NpPuO₄ (#166) by r2SCAN+U => enthalpy of formation -3.64 eV atom⁻¹